First-principles data

[DFT-r2SCAN] HoNi4P2 [#136]: electrons per atom (filled shells, Ho 5d) = 2.5, electrons per atom (filled shells, Ni 3d) = 8.8, band centre from the Fermi level (filled shells, Ni 3d) = -2.19 eV, electrons per atom (filled shells, P 3p) = 3.8, band centre from the Fermi level (filled shells, P 3p) = -5.07 eV
[DFT-r2SCAN] V8CrMn2 [#12]: largest spin moment within a sphere = 2.45 μB